{"compound": "Si–O bond cleavage in Si(CH3)3-OSi(CH3)3 by H2O in the aqueous phase", "system": "3 further explicit waters, in pure water, direct path with no adduct", "method": "ωB97M-V/C-PCM//B3LYP-D4", "remark": "this method missed its lab check", "relative Gibbs energy of the pre-reactive complex (25 °C, separated reactants as zero) [kJ mol⁻¹]": 28.4, "Gibbs free energy of the transition state (Si–O formation, Si–O cleavage and 4 H transfers) relative to the separated reactants at 25 °C [kJ mol⁻¹]": 175.7, "ΔG(separated reactants → product complex) at 25 °C [kJ mol⁻¹]": 31.6}
{"compound": "aqueous cleavage of the Si-N bond of Si(NH2)2-NH in the ring Si(NH2)2NH(SiH2NH) (a cluster model of silicon nitride) by water", "system": "3 further explicit waters, in pure water, associative path", "method": "ωB97M-V/SMD//B3LYP-D4", "remark": "this method missed its lab check", "relative Gibbs energy of the pre-reactive complex (25 °C, separated reactants as zero) [kJ mol⁻¹]": 17.8, "activation free energy ΔG‡ from the isolated reactants to TS1 at 25 °C (H transfer with formation of the Si-O bond) [kJ mol⁻¹]": 73.5, "Gibbs free energy of the first intermediate (adduct) relative to the separated reactants at 25 °C [kJ mol⁻¹]": -19.4, "G_rel of the 2nd TS (H transfer, 25 °C, reference: reactants at infinite separation) [kJ mol⁻¹]": -6.2, "ΔG of the second intermediate vs. separated reactants (adduct, 25 °C) [kJ mol⁻¹]": -16.3, "ΔG(separated reactants → product complex) at 25 °C [kJ mol⁻¹]": -104.0}
{"compound": "the aqueous oxidation of the Ge-H bond of GeH(GeH3)(OH)-H (a cluster model of germanium) by H2O2", "system": "3 further explicit waters, etchant at 1 mol/L, one-step oxidation", "method": "ωB97M-V/C-PCM//B3LYP-D4", "remark": "this method missed its lab check", "relative Gibbs energy of the pre-reactive complex (25 °C, separated reactants as zero) [kJ mol⁻¹]": 26.2, "ΔG(separated reactants → product complex) at 25 °C [kJ mol⁻¹]": -363.4}
{"compound": "Si-N bond breaking by H2O in the water-solvated Si(OH)3-NHBH2 cluster model of SiBN", "system": "3 further explicit waters, in pure water, associative path", "method": "DLPNO-CCSD(T)/CBS//B3LYP-D4 plus ωB97M-V/SMD solvation", "remark": "this method missed its lab check", "relative Gibbs energy of the pre-reactive complex (25 °C, separated reactants as zero) [kJ mol⁻¹]": 15.1, "G(adduct intermediate) − G(separated reactants) at 25 °C [kJ mol⁻¹]": 103.0, "relative Gibbs energy of TS2 (Si-N cleavage and H transfer, 25 °C, separated reactants = 0) [kJ mol⁻¹]": 118.5, "ΔG(separated reactants → product complex) at 25 °C [kJ mol⁻¹]": -26.4}
{"compound": "H3PO4-promoted Si–N hydrolysis of SiH3-NHSiH3 (H-rich nitride/polysilazane cluster model) in water", "system": "3 further explicit waters, etchant at 1 mol/L, associative path", "method": "LC-ωPBE-D3(BJ)/SMD//B3LYP-D4", "remark": "this method missed its lab check", "relative Gibbs energy of the pre-reactive complex (25 °C, separated reactants as zero) [kJ mol⁻¹]": 31.0, "G_rel of the 1st TS (forming Si–O bond, 25 °C, zero at separated reactants) [kJ mol⁻¹]": 48.9, "G(adduct intermediate) − G(separated reactants) at 25 °C [kJ mol⁻¹]": 23.7, "ΔG(separated reactants → product complex) at 25 °C [kJ mol⁻¹]": -17.7}
{"compound": "the aqueous cleavage of the Ge-Ge bond of Ge(GeH3)(OH)2-GeH3 (a cluster model of germanium) by acid hydrolysis with H3O⁺", "system": "3 further explicit waters, etchant at 1 mol/L, direct path with no adduct", "method": "ωB97M-V/SMD//B3LYP-D4", "remark": "this method missed its lab check; probably too high, as the hydronium must stay beside the bond", "relative Gibbs energy of the pre-reactive complex (25 °C, separated reactants as zero) [kJ mol⁻¹]": 14.5, "Gibbs energy of the transition state relative to the separated reactants (Ge-O forms, Ge-Ge breaks and H transfer, 25 °C) [kJ/mol]": 174.8, "ΔG(separated reactants → product complex) at 25 °C [kJ mol⁻¹]": 18.4}
{"compound": "In–As bond oxidation in In(OH)2(H2O)-AsH2 (InAs model cluster) by aqueous HO2⁻", "system": "3 further explicit waters, etchant at 1 mol/L, multistep oxidation", "method": "r2SCAN-D4/SMD//B3LYP-D4", "remark": "this method missed its lab check; includes the metal's uptake of water; the metal may hold too few waters", "relative Gibbs energy of the pre-reactive complex (25 °C, separated reactants as zero) [kJ mol⁻¹]": -43.9, "Gibbs energy of the first transition state relative to the separated reactants (As-O forms and O-O breaks, 25 °C) [kJ/mol]": 21.6, "Gibbs energy of the intermediate relative to the separated reactants (with the bond whole and no new group other than water on the metal after the oxidant has split, 25 °C) [kJ/mol]": -280.7, "Gibbs free energy change ΔG on going from the separated reactants to the second TS (In–As scission) at 25 °C [kJ mol⁻¹]": -269.9, "ΔG(separated reactants → product complex) at 25 °C [kJ mol⁻¹]": -300.4}
{"compound": "cleavage of the Al–N bond by HBr in water for the Al(OH)2(H2O)-NHAl(OH)2(H2O) cluster model of AlN", "system": "3 further explicit waters, etchant at 1 mol/L, its parts already together, direct path with no adduct", "method": "ωB97M-V/SMD//B3LYP-D4", "remark": "this method missed its lab check; includes the metal's uptake of water; the metal may hold too few waters; forms with a further bridge, which can be much lower, were left out", "relative Gibbs energy of the pre-reactive complex (25 °C, separated reactants as zero) [kJ mol⁻¹]": -36.5, "free-energy barrier from the separated reactants for Al–Br bond formation and Al–N bond cleavage at 25 °C [kJ mol⁻¹]": 31.4, "ΔG(separated reactants → product complex) at 25 °C [kJ mol⁻¹]": -58.4}
{"compound": "combined attack of HF and H3O⁺ on SiH3-OH with Si–O bond breaking in aqueous medium", "system": "3 further explicit waters, etchant at 1 mol/L, its parts already together, associative path", "method": "ωB97M-V/C-PCM//B3LYP-D4", "remark": "this method missed its lab check", "relative Gibbs energy of the pre-reactive complex (25 °C, separated reactants as zero) [kJ mol⁻¹]": 23.7, "Gibbs energy change at 25 °C on going from the separated reactants to transition state 1 (Si-F formation accompanied by 3 H transfers) [kJ mol⁻¹]": 47.2, "G(adduct intermediate) − G(separated reactants) at 25 °C [kJ mol⁻¹]": 7.1, "relative Gibbs energy of TS2 (Si-O cleavage and H transfer, 25 °C, separated reactants = 0) [kJ mol⁻¹]": 5.2, "ΔG(separated reactants → product complex) at 25 °C [kJ mol⁻¹]": -3.8}
{"compound": "cleavage of the Ga–As bond by H3PO4 in water for the Ga(OH)2(H2O)-AsH2 cluster model of GaAs", "system": "3 further explicit waters, etchant at 1 mol/L, a path on which the metal first binds the new group", "method": "PBE0-D3(BJ)/SMD//B3LYP-D4", "remark": "this method missed its lab check; includes the metal's uptake of water; the metal may hold too few waters", "relative Gibbs energy of the pre-reactive complex (25 °C, separated reactants as zero) [kJ mol⁻¹]": -27.4, "G_rel of the 1st TS (forming Ga–O bond, 25 °C, zero at separated reactants) [kJ mol⁻¹]": 2.1, "Gibbs free energy at 25 °C of intermediate Int1 (after the metal binds a new ligand other than water, before bond cleavage) referenced to the infinitely separated reactants [kJ mol⁻¹]": -45.0, "Gibbs energy ΔG at 25 °C of transition state 2 (2 hydrogen transfers) referenced to infinitely separated reactants [kJ mol⁻¹]": 16.7, "G_rel of intermediate 2 after coordination of a new non-water ligand to the metal and before bond cleavage (25 °C, reference: separated reactants) [kJ mol⁻¹]": -4.6, "ΔG(separated reactants → product complex) at 25 °C [kJ mol⁻¹]": -17.4}
{"compound": "bond-breaking attack by aqueous F⁻, with NH4⁺ present, on the Si–C bond of the low-k SiOCH model cluster SiF3–CH3", "system": "3 further explicit waters, etchant at 1 mol/L, its parts already together, associative path", "method": "LC-ωPBE-D3(BJ)/SMD//B3LYP-D4", "remark": "this method missed its lab check", "relative Gibbs energy of the pre-reactive complex (25 °C, separated reactants as zero) [kJ mol⁻¹]": 24.5, "G_rel of the 1st TS (forming Si–F bond, 25 °C, zero at separated reactants) [kJ mol⁻¹]": 30.4, "Gibbs free energy of the first intermediate (adduct) relative to the separated reactants at 25 °C [kJ mol⁻¹]": 0.5, "ΔG_TS2 relative to the free reactants (Si-O bond forming, T = 25 °C) [kJ mol⁻¹]": 33.9, "ΔG of the second intermediate vs. separated reactants (adduct, 25 °C) [kJ mol⁻¹]": 31.9, "Gibbs energy of the third transition state relative to the separated reactants (Si-C breaks and H transfer, 25 °C) [kJ/mol]": 126.1}
{"compound": "HF2⁻-induced splitting of VO(OH)2-OVO(OH)2 (V2O5 model cluster) at its V–O bond under aqueous conditions", "system": "3 further explicit waters, etchant at 1 mol/L, a path on which the metal first binds the new group", "method": "r2SCAN-D4/SMD//B3LYP-D4", "remark": "this method missed its lab check; includes the metal's uptake of water; the metal may hold too few waters; forms with a further bridge, which can be much lower, were left out", "relative Gibbs energy of the pre-reactive complex (25 °C, separated reactants as zero) [kJ mol⁻¹]": -2.6, "activation free energy ΔG‡ from the isolated reactants to TS1 at 25 °C (H transfer with formation of the V-F bond) [kJ mol⁻¹]": 16.4, "Gibbs free energy at 25 °C of intermediate Int1 (after the metal binds a new ligand other than water, before bond cleavage) referenced to the infinitely separated reactants [kJ mol⁻¹]": -25.8, "Gibbs free energy of TS2 (V–F bond formation with H transfer) relative to the separated reactants at 25 °C [kJ mol⁻¹]": -5.6, "G_rel of intermediate 2 after coordination of a new non-water ligand to the metal and before bond cleavage (25 °C, reference: separated reactants) [kJ mol⁻¹]": -11.4, "free energy of the third transition state (V-O bond breaking) with respect to the isolated reactants at 25 °C [kJ mol⁻¹]": -0.5}
{"compound": "aqueous oxidation of the Ge-Si bond of Ge(SiH3)(OH)2-SiH3 (a cluster model of SiGe) by peracetic acid with HF", "system": "3 further explicit waters, etchant at 1 mol/L, its parts already together, multistep oxidation", "method": "r2SCAN-D4/SMD//B3LYP-D4", "remark": "this method missed its lab check", "relative Gibbs energy of the pre-reactive complex (25 °C, separated reactants as zero) [kJ mol⁻¹]": 19.5, "G_rel of the 1st TS (forming Si–O bond, 25 °C, zero at separated reactants) [kJ mol⁻¹]": 73.9, "G(intermediate) − G(separated reactants) with the bond still intact at 25 °C [kJ mol⁻¹]": 55.6, "Gibbs energy of the second transition state relative to the separated reactants (Ge-O forms, Ge-Si breaks, O-O breaks and H transfer, 25 °C) [kJ/mol]": 48.5, "ΔG(separated reactants → product complex) at 25 °C [kJ mol⁻¹]": -437.4}
{"compound": "combined attack of H3PO4 and H3O⁺ on Si(OH)3-OH with Si–O bond breaking in aqueous medium", "system": "3 further explicit waters, etchant at 1 mol/L, its parts already together, associative path", "method": "ωB97M-V/SMD//B3LYP-D4", "remark": "this method missed its lab check", "relative Gibbs energy of the pre-reactive complex (25 °C, separated reactants as zero) [kJ mol⁻¹]": 16.2, "G(adduct intermediate) − G(separated reactants) at 25 °C [kJ mol⁻¹]": 43.4, "Gibbs free energy change ΔG on going from the separated reactants to the second TS (Si–O scission) at 25 °C [kJ mol⁻¹]": 48.1, "ΔG(separated reactants → product complex) at 25 °C [kJ mol⁻¹]": 15.3}
{"compound": "the aqueous cleavage of the Si-O bond of Si(OH)3-OSi(OH)3 (a cluster model of SiO2) by H3PO4", "system": "3 further explicit waters, etchant at 1 mol/L, associative path", "method": "ωB97M-V/C-PCM//B3LYP-D4", "remark": "this method missed its lab check", "relative Gibbs energy of the pre-reactive complex (25 °C, separated reactants as zero) [kJ mol⁻¹]": 16.3, "Gibbs free energy of the first intermediate (adduct) relative to the separated reactants at 25 °C [kJ mol⁻¹]": 59.2, "ΔG of the second intermediate vs. separated reactants (adduct, 25 °C) [kJ mol⁻¹]": 69.2, "ΔG(separated reactants → product complex) at 25 °C [kJ mol⁻¹]": 16.8}
{"compound": "aqueous cleavage of the Si-H bond of Si(SiH3)3-H (a cluster model of silicon) by F⁻ with NH4⁺", "system": "3 further explicit waters, etchant at 1 mol/L, its parts already together, associative path", "method": "PBE0-D3(BJ)/SMD//B3LYP-D4", "remark": "this method missed its lab check", "relative Gibbs energy of the pre-reactive complex (25 °C, separated reactants as zero) [kJ mol⁻¹]": 30.2, "G_rel of the 1st TS (forming Si–F bond, 25 °C, zero at separated reactants) [kJ mol⁻¹]": 74.4, "G(adduct intermediate) − G(separated reactants) at 25 °C [kJ mol⁻¹]": 65.3, "relative Gibbs energy of TS2 (Si-H cleavage and H transfer, 25 °C, separated reactants = 0) [kJ mol⁻¹]": 97.4, "ΔG(separated reactants → product complex) at 25 °C [kJ mol⁻¹]": 22.9}